Computed values

SiO2 on Si(110) (model 2), Si atom (bonded to 1 H at 1.45 Å and 3 O at 1.62 to 1.64 Å; 3.5 Å into the amorphous SiO2 from the interface) in a stack by PBEsol ΔSCF on HSE06 geometries (remark: atoms' shifts narrowly missed their lab check; one small model of the interface; the frozen core made Si's shifts 12% too large in test molecules; includes this model's interface dipole) → core-level shift (CLS) of Si 2p from its mean binding energy at interior sites of the silicon layer 3.03 eV, Si 2p binding energy shift without final-state screening, measured from the average line inside the silicon 0.94 eV, total minus initial-state Si 2p core-level shift (both relative to the mean line inside the Si) 2.09 eV
SiO<sub>2</sub>/4H-SiC (polar faces), Si atom (bonded to 2 O at 1.65 to 1.66 Å and 1 C at 1.89 Å; 1.5 Å from the defect's centre; 1.1 Å into the amorphous SiO2 from the interface at the C face (000-1) of 4H-SiC) at an O vacancy (charge 0; 1.7 Å into the amorphous SiO2 from the interface at the C face (000-1) of 4H-SiC) in a stack by PBEsol ΔSCF on HSE06 geometries (remark: atoms' shifts narrowly missed their lab check; one small model of the interface; the frozen core made Si's shifts 12% too large in test molecules; includes this model's interface dipole) → ΔBE(Si 2p) vs. the interior average of defect-free 4H-SiC 0.87 eV, initial-state contribution to the Si 2p core-level shift relative to the mean line position inside defect-free 4H-SiC 0.69 eV, final-state shift ΔE<sub>final</sub>(Si 2p) vs. the mean line inside defect-free 4H-SiC 0.18 eV
silicon-I, substitutional S atom next to a substitutional Se atom, charge 0, atom: Si with 1 S at 2.30 Å and 3 Si at 2.33 to 2.35 Å, 2.3 Å from the defect by r²SCAN ΔSCF (remark: such values missed their lab check; one k-point can split like atoms by about 0.3 eV; the frozen core may make Si's shifts 10 to 20% too large; less sure, as charge may have moved towards the hole) → Si 2p BE shift vs. pristine crystal 0.33 eV, screening contribution to the Si 2p binding-energy shift with respect to the pristine crystal -0.36 eV
SiO<sub>2</sub> on strained Si<sub>0.5</sub>Ge<sub>0.5</sub>(001) lattice-matched in plane to Si, Si atom (bonded to 4 O at 1.60 to 1.65 Å; 4.8 Å from the defect's centre; 3.0 Å into the amorphous SiO2 from the interface) at interstitial H (charge +1; 4.8 Å into the amorphous SiO2 from the interface) in a stack by PBEsol ΔSCF on HSE06 geometries (remark: atoms' shifts narrowly missed their lab check; one small model of the interface; the alloy is an ordered stand-in; the frozen core made Si's shifts 12% too large in test molecules; includes this model's interface dipole) → Si 2p CLS vs. the mean BE in the defect-free Si<sub>0.5</sub>Ge<sub>0.5</sub> interior 4.17 eV, initial-state component of the Si 2p binding-energy shift, referenced to the average peak position inside the pristine Si<sub>0.5</sub>Ge<sub>0.5</sub> 2.00 eV, Si 2p final-state shift vs. the average peak position in the interior of the pristine Si<sub>0.5</sub>Ge<sub>0.5</sub> 2.17 eV
HfO<sub>2</sub> on Si(001) with an interfacial SiO<sub>2</sub> layer, Si atom (bonded to 3 Si at 2.32 to 2.34 Å and 1 As at 2.38 Å; bonded to the added As; 2.0 Å into the Si from the Si/SiO2 interface at the channel's upper face) at a Si dangling bond (backed by two Si and one O) with As in place of the Si (charge 0; 0.5 Å into the Si from the Si/SiO2 interface at the channel's upper face) in a stack by HSE06 ΔSCF (remark: atoms' shifts narrowly missed their lab check; one small model of the interface; the frozen core made Si's shifts 12% too large in test molecules) → binding-energy shift of the Si 2p photoemission line from its mean position in the defect-free Si interior -0.14 eV
α-quartz SiO2 [P3221], Zn on Si's site, charge -2, atom: Si with 4 O at 1.56 to 1.65 Å, 3.1 Å from the defect by PBEsol ΔSCF on r²SCAN geometries (remark: such values missed their lab check; the frozen core may make Si's shifts 10 to 20% too large) → Si 2p BE shift vs. pristine crystal -2.57 eV